{"formula": "tetragonal (P42/nmc) HfO2 with Si on 12.5% of the cation sites, with the dopants clustered on neighbouring sites", "case": "stress-free, Hf28Si4O64 cell", "xc": "r²SCAN+rVV10", "remark": "the tetragonal cell is distorted, and is tetragonal only on average", "volume per cation [Å3]": 32.52}
{"formula": "the aqueous cleavage of the Ga-N bond of GaCl2(H2O)-NH2 (a cluster model of GaN) by HCl", "case": "3 further explicit waters, etchant at 1 mol/L, its parts already together, a path on which the metal first binds the new group", "xc": "B3LYP-D4/C-PCM", "remark": "this method missed its lab check; the metal has fewer neighbors than in many solids, so may react far more easily than its film; the metal may hold too few waters; ωB97M-V's barriers on metals are below measured ones", "Gibbs energy change at 25 °C on going from the structure at the foot of the ωB97M-V barrier to the one at its top [kJ/mol]": 53.7}
{"formula": "aqueous [Ru(CH3N5)(OH)2(H2O)3]⁺", "case": "octahedral, doublet, ligand bound by 1 ring N, protonated at ring N; ligand, in any protonation state: 5-aminotetrazolate", "xc": "ωB97M-V/SMD//B3LYP-D4 with 12 explicit outer waters", "intrinsic atomic orbital charge summed over the explicit outer waters [e]": 0.25}
{"formula": "substitutional O2 on the Se site in freestanding single-layer 1T-HfSe2", "xc": "r²SCAN+rVV10 with spin–orbit coupling", "remark": "a shallow level, mostly set by the cell's size; depends on the cell's size; one charge is never the lowest in HSE06 (negative U); such values missed their lab check", "double acceptor level (-1/-2) above Ev [eV]": 0.47, "double acceptor level (-1/-2) below Ec [eV]": 0.31, "(-1/-2) transition level referenced to vacuum [eV]": -5.24}
{"formula": "amorphous In-Ga-Zn oxide (In:Ga:Zn = 2:3:1)", "case": "O atom (bonded to 2 In and 1 Ga at 1.87 to 2.20 Å), defect-free, quenched sample 1", "xc": "r²SCAN with semicore states", "remark": "such values missed their lab check; a learned potential made the glass", "C_Q(¹⁷O) [MHz]": 5.30}
{"formula": "CH2OH* → CH2* + OH* on Ru(10-15)", "xc": "RPBE//rev-vdW-DF2", "remark": "not checked against measurements", "ΔE_rxn (species adsorbed separately) [eV]": -0.95}
{"formula": "reaction ring-C6* → chain-C6* on Ru/Si-terminated CsCl-type RuSi(110)", "case": "chain-C6: a chain of bare carbon atoms, ring-C6: a ring of bare carbon atoms", "xc": "RPBE//rev-vdW-DF2", "remark": "not checked against measurements; the surface itself rearranges", "ΔE_rxn (species adsorbed separately) [eV]": -0.13}
{"formula": "Mo(cyclo[CCHCHCHCH]) adsorbed on Si-terminated Mo3Si(110)", "xc": "r²SCAN+rVV10//rev-vdW-DF2", "remark": "the same calculation in rev-vdW-DF2 missed its lab check", "ΔEf (vs. Mo(s), CH4(g), H2(g)) [eV]": 5.55}
{"formula": "gas-phase dissociative ionization e⁻ + HfF(NMe2) → Hf(NMe2)⁺ + F + 2 e⁻", "xc": "B2GP-PLYP-D3(BJ)//ωB97X-D3(BJ)", "remark": "not checked against measurements", "reaction threshold energy from thermochemistry at 0 K [eV]": 12.67}
{"formula": "H/Ge(111)", "case": "reaction PH3(g) + H* → PH2* + H2(g) (exchange with a surface group; the two bonds swap partners) at a surface Ge atom, 1.25 nm² surface cell", "xc": "r²SCAN+rVV10", "ZPE contribution to the surface reaction barrier Ea, referenced to the adsorbed reactant [eV]": -0.08, "difference in zero-point energy between the transition state and the separated reactants [eV]": -0.05, "ZPE correction to the adsorption energy of the unreacted adsorbed state [eV]": 0.03, "zero-point correction to ΔE_rxn, from the separated reactants to the separated products [eV]": -0.10}
{"formula": "amorphous HfO2 with 6.7 OH per 100 Å² of surface", "case": "reaction O-H* + MoO2Cl2 → O-MoO2Cl* + HCl at a full inhibitor layer of butylphosphonic acid (bound by BuPO3H2 + OH* → PC4H10O3* + H2O; 3.3 per nm²), 1.19 nm² supercell", "xc": "r²SCAN+rVV10", "remark": "not checked against measurements; one patch of a glass that a learned potential made", "apparent barrier (transition state vs. separated reactants) [eV]": 0.12, "reaction barrier from the adsorbed state [eV]": 0.89, "shift of the transition-state energy by the inhibitor, inhibited less uninhibited surface, each at its best site [eV]": 1.24, "final-state energy with products adsorbed, relative to reactants at infinite separation [eV]": -0.02, "ΔE, separated reactants → separated products [eV]": 0.08}
{"formula": "wurtzite GaN", "sg": "P63mc", "case": "Ta on Ga's site, net spin 0 μB at charge +2 and 1 μB at charge +1", "xc": "HISS", "ΔQ (+2/+1) [amu^½ Å]": 1.74, "maximum atomic displacement between charge states +2 and +1 [angstrom]": 0.10}
{"formula": "titanium aluminide", "sg": "P4/mmm", "case": "(111) facet, L10 structure, 16.2 Å slab, relaxed in the 1×1 cell, cut between atomic planes 2.31 Å apart, with Ti and Al outermost on both sides, for the outermost Al atom", "xc": "r²SCAN", "remark": "r2SCAN probably overstates the clean faces' magnetism", "out-of-plane displacement Δz from the bulk site (positive outward) [angstrom]": 0.08, "lateral displacement relative to the bulk-terminated position [angstrom]": 0.09, "Bader charge [e]": -0.71, "closest Al–Al separation [angstrom]": 2.812, "site-resolved magnetic moment [μB]": 0.01}
{"formula": "Mo(OH)Cl4 adsorbed on Si-terminated tetragonal MoSi2(112)", "xc": "rev-vdW-DF2", "remark": "this method missed its lab check", "formation energy relative to Mo(s), HCl(g), H2O(g) and H2(g) [eV]": -4.25}
{"formula": "isolated neutral Mn–Au atom pair", "case": "most stable electronic state found", "xc": "scalar-relativistic r²SCAN", "energy gap between the two lowest electronic configurations found at 1.2 Å [eV]": 0.19, "energy gap between the two lowest electronic configurations found at 1.3 Å [eV]": 0.31, "energy gap between the two lowest electronic configurations found at 1.4 Å [eV]": 0.66, "energy gap between the two lowest electronic configurations found at 1.5 Å [eV]": 0.25, "energy gap between the two lowest electronic configurations found at 1.6 Å [eV]": 0.42}
{"formula": "fluorinated w-ZnO(10-10) (11.9 F/nm²)", "case": "ligand transfer F* + SnCl4 → Cl* + SnFCl3, which hands Cl to a top Zn atom (originally bonded to 4 F and 1 O), 1.34 nm² surface cell", "xc": "transition-state theory on HSE06-D3(BJ)//r²SCAN+rVV10", "remark": "r2SCAN+rVV10 missed its lab check on barriers; a higher saddle may lie on the way; much of the barrier may be the way back from a partly reacted state; the products lie above the transition state; the surface is metastable, as it has a lower form", "log10 of the pseudo-first-order rate constant in s⁻¹ per free site, from the gas at 1 Torr and 150 °C": 3.6, "log10 of the pseudo-first-order rate constant in s⁻¹ per free site, from the gas at 1 Torr and 250 °C": 3.0, "log10 of the pseudo-first-order rate constant in s⁻¹ per free site, from the gas at 1 Torr and 350 °C": 2.6, "log10 of the surface reaction rate constant in s⁻¹ at 150 °C, from the adsorbed state": 5.9, "log10 of the surface reaction rate constant in s⁻¹ at 250 °C, from the adsorbed state": 7.1, "log10 of the surface reaction rate constant in s⁻¹ at 350 °C, from the adsorbed state": 8.0}